Calculated properties

1. amorphous SiO2 of ordinary density, built by bond switching, reaction Si-O + HCl → Si-Cl + H-O of one molecule with one Si-O bond, at one 1.62 Å bond picked as typical, with the attacked Si bonded to 4 O, and the leaving O to 2 Si at an angle of 127° to the bond: r2SCAN on r2SCAN+rVV10 geometries (remark: the same calculation in r2SCAN+rVV10 missed its lab check on reaction energies; the glass is a bond-switching model) net reaction energy E_rxn (reference: molecule in vacuum and empty glass matrix, negative values favorable) 1.35 eV
2. formation of 2 OH* from H2O2* on Rh(111) at a precoverage of 3.0 PF3 nm⁻², 1.01 nm² of surface per periodic cell: r2SCAN+rVV10//rev-vdW-DF2 (remark: not checked against measurements; the slab's lower magnetic state isn't used) ΔrE for separately adsorbed species -3.15 eV
3. the reaction CCO* → CO* + C* on Mo(321) precovered with 18.9 O per nm², 1.11 nm² cell: optB88-vdW//rev-vdW-DF2 (remark: not checked against measurements; the surface itself rearranges; the layer rearranges into a lower form than its reference; an adsorbed state may be short-lived; the layer rearranges into a higher form than its reference, and a lower one may exist; the layer has a lower arrangement that the search missed; may include a further rebuilding of the surface) ΔrE for separately adsorbed species -2.32 eV
4. reaction Ru(chd)(CO)3* + O* → Ru(cyclo[CH2CHCHCHCHCH])(CO)3* + OH* on Ru(10-11), chd: 1,3-cyclohexadiene: rev-vdW-DF2 (remark: this method puts whole depositions too far uphill; an adsorbate's ring lies on the surface, and has nearly left its metal) ΔrE for separately adsorbed species -0.24 eV
5. cleavage of AlH2I* into AlHI* and H* on the Al/Cu-terminated (101) surface of θ-phase CuAl2: rev-vdW-DF2 (remark: this method puts whole depositions too far uphill) ΔrE for separately adsorbed species -0.15 eV
6. dissociation of Al(N(CH3)2)2(Cp)* into Al(N(CH3)2)(Cp)* and N(CH3)2* on Al/Ru-terminated RuAl(110): rev-vdW-DF2 (remark: this method puts whole depositions too far uphill; an adsorbate's ring lies on the surface, and has nearly left its metal) ΔrE for separately adsorbed species 0.55 eV
7. (111)-oriented silicon in which every top surface atom carries one H atom, etch step (*Si)3SiH + OH(g) → (*Si)3Si• + H2O(g) (OH• taking H), computational cell spanning 1.15 nm² in the surface plane: r2SCAN+rVV10 (remark: not checked against measurements) reaction energy ΔEr (free reactants → free products) -1.75 eV, reaction energy ΔEr (free reactants to adsorbed products, desorption excluded) -1.90 eV, desorption energy E_des of the volatile product 0.14 eV
8. amorphous SiO_x network with stoichiometry x = 1.5 (represented by Si44O66), reaction Si-O + HCl → Si-Cl + H-O of one molecule with one Si-O bond, attack on Si bonded to 2 O and 2 Si, at one 1.66 Å bond chosen for a low-energy TS, the leaving O linking 2 Si at 145°: r2SCAN+rVV10 (remark: this method missed its lab check on reaction energies; the glass is a bond-switching model) net reaction energy E_rxn (reference: molecule in vacuum and empty glass matrix, negative values favorable) -0.10 eV
9. amorphous-phase Y2O3, reaction Y-O + HCl → Y-Cl + H-O of one molecule with one Y-O bond, one typical site: 2.22 Å bond, attacked Y with 6 O neighbors, leaving O with 4 Y neighbors, angles to the bond 104°, 106° and 135°: rev-vdW-DF2 on r2SCAN+rVV10 geometries (remark: the same calculation in r2SCAN+rVV10 missed its lab check on reaction energies; a learned potential made the glass; other bonds change too; the search is unsure in glasses with a metal; the molecule falls apart with no barrier; the attacked bond doesn't fully break; counted from a lower form of the glass) net reaction energy E_rxn (reference: molecule in vacuum and empty glass matrix, negative values favorable) -0.30 eV
10. the reaction cyclo[C(CH2CH3)(SiI2)CHCHCHCH]* → cyclo[C(CH2CH3)(SiI)CHCHCHCH]* + I* on Ni/Si-terminated NiSi(010) (axes b < a < c): RPBE//rev-vdW-DF2 (remark: not checked against measurements; may include a sideways shift of the top layer, which this method favours) ΔrE for separately adsorbed species -0.32 eV
11. reaction HCO* → CH* + O* on Al-terminated D023-ZrAl3(110): RPBE//rev-vdW-DF2 (remark: not checked against measurements) ΔrE for separately adsorbed species -1.85 eV
12. the reaction Ni(dmap)* → Ni(CH3N(CH3)CH2C(CH3)O)* + H* on Al-terminated Ni2Al3(10-11), dmap: 1-dimethylamino-2-propoxide: r2SCAN+rVV10//rev-vdW-DF2 (remark: this method puts whole depositions too far uphill) ΔrE for separately adsorbed species 0.46 eV
13. Si52N56H16 model of Si-rich a-SiN:H with 13% hydrogen content, reaction Si-N + HCl → Si-Cl + H-N of one molecule with one Si-N bond, search over bonds of this kind, lowest result: rev-vdW-DF2 on r2SCAN+rVV10 geometries (remark: the same calculation in r2SCAN+rVV10 missed its lab check on reaction energies; the glass is a bond-switching model) net reaction energy E_rxn (reference: molecule in vacuum and empty glass matrix, negative values favorable) -0.81 eV
14. fivefold-coordinated site on ScF3(100), ligand transfer F* + Sn(acac)2 → acac* + SnF(acac), which hands acac to a top Sc atom (originally bonded to 5 F), simulation cell with a 1.62 nm² cross-section parallel to the surface: ωB97M-V//r2SCAN+rVV10 (remark: not checked against measurements) energy of the adsorbed products relative to the separated reactants, before desorption -1.94 eV, energy of the separated products relative to the separated reactants, in the most stable surface configuration found -1.14 eV
15. the reaction SiH2Cl2* → SiH2Cl* + Cl* on Si-terminated Mo3Si(110) precovered with 3.0 CO per nm², 1.35 nm² cell: RPBE//rev-vdW-DF2 (remark: not checked against measurements; an adsorbed state may be short-lived; it may split as it lands) ΔrE for separately adsorbed species 0.12 eV
16. the reaction TaCp2N* → TaCpN* + (Cp)* on N-terminated ε-TaN(10-11): rev-vdW-DF2 (remark: this method puts whole depositions too far uphill; an adsorbate's ring lies on the surface, and has nearly left its metal) ΔrE for separately adsorbed species -0.80 eV
17. the reaction HI* → H* + I* on Si-terminated IrSi(011) (axes b < a < c) precovered with 8.9 I per nm², 1.57 nm² cell: optB88-vdW//rev-vdW-DF2 (remark: not checked against measurements; the layer rearranges into a higher form than its reference, and a lower one may exist) ΔrE for separately adsorbed species 0.19 eV
18. (0001)-oriented β-Si3N4 capped with F and NH at respective areal densities of 6.0 and 6.0 per nm², etch step (*N)2SiF2 + CH3F(g) → (*N)SiF3 + *N(CH3) (CH3F breaking the Si-N back bond; once the site has reacted with 1 HF; the site also has a dative bond to *NH2), computational cell spanning 1.50 nm² in the surface plane: rev-vdW-DF2//r2SCAN+rVV10 (remark: not checked against measurements; other bonds change too) reaction energy ΔE at the best site identified (product minus isolated reactants) -0.08 eV
19. reaction MoH2(cyclo[CCHCHCHCH])(Cp)* → MoH2(Cp)* + cyclo[CCHCHCHCH]* on Si-terminated hexagonal MoSi2(10-11): optB88-vdW//rev-vdW-DF2 (remark: this method puts whole depositions too far uphill) ΔrE for separately adsorbed species -0.75 eV
20. amorphous Si2N2O with 1.7 NH2, 3.4 OH and 3.4 NH per nm², etch step (*NH)(*O)SiF2 + HF(g) → (*NH)SiF3 + *OH (HF breaking the Si-O back bond; once the site has reacted with 1 HF), at the Si that starts bonded to F at 1.58, F at 1.60, O at 1.62 and N at 1.68 Å, whose 1.62 Å bond breaks, 1.18 nm² cell: rev-vdW-DF2//r2SCAN+rVV10 (remark: not checked against measurements; its edge-sharing tetrahedra may be unusually reactive; one patch of a glass that a learned potential made; one site of one small amorphous model; the surface is metastable, as it has a lower form) reaction energy ΔEr (product relative to isolated reactants) -0.20 eV
21. the reaction cyclo[C(CH3)(SiH2)CHCHCHCH]* → (MeCp)* + SiH2* on Si-terminated HfSi(210) (axes b < c < a): optB88-vdW//rev-vdW-DF2 (remark: not checked against measurements) ΔrE for separately adsorbed species -0.92 eV
22. reaction HI* → H* + I* on Ir(111) precovered with 1.9 (Cp) per nm², 1.61 nm² of surface per periodic cell: optB88-vdW//rev-vdW-DF2 (remark: not checked against measurements; the layer rearranges into a lower form than its reference; the layer has a lower arrangement that the search missed) ΔrE for separately adsorbed species -1.72 eV
23. hydroxylated MgO (111) surface carrying 13.1 bridging OH per square nanometre, reaction O-Mg(C5H5)* + O3 → O-Mg(C5H5O3)* (oxidant's insertion; following O-H* + MgCp2 → O-Mg(C5H5)* + CpH; the grafted Mg is bonded to one O and two OH of the surface), cell cross-section 0.91 nm² parallel to the surface: ωB97M-V//r2SCAN+rVV10 (remark: not checked against measurements) ΔE_rxn from the separated reactants to the product -1.45 eV
24. Ge(110), with one H on each top Ge atom, etch step (*Ge)(*GeH)2GeI + HI(g) → (*GeH)2GeI2 + *GeH (HI breaking the Ge-Ge back bond), 1.36 nm² cell: HSE06-D3(BJ)//r2SCAN+rVV10 with a ωB97M-V cluster correction (remark: not checked against measurements; other bonds change too) reaction energy ΔEr (product relative to isolated reactants) -0.26 eV